At the revPBE level, TaVC₂ (P6̄) shows a calculated bandgap energy of 0.00 eV.

According to PBE+D3(BJ), lithium alanate (I4₁/a) (+2% [001] uniaxial strain) has a calculated bandgap energy of 3.83 eV.

At the DFT (PBE) level, NbSi₄C₃Ge₂ (P3m1) (at 3 GPa) shows a calculated bandgap energy of 0.00 eV.

At the HSE06 hybrid DFT level, BaSrMn₂O₅ (Pmc2₁) (alternating spin-up and spin-down (010) planes) shows a calculated bandgap energy of 2.23 eV.

At the PBE0 level, Ge₈S₃Se₂Te₃ (C2/m) shows a calculated bandgap energy of 0.93 eV.

At the GFN1-xTB (tight binding) level, SnSi₇ (P3m1) (biaxially strained by +2% in the (0001) plane, cell otherwise fixed) shows a calculated bandgap energy of 0.16 eV.

At the HSE06@PBE level, ZrGe₂Si₃N₈ (C2) shows a calculated bandgap energy of 3.23 eV.

At the PBE+D3(BJ) level, Li₄Ga₄SSe₇ (P3m1) shows a calculated bandgap energy of 0.00 eV.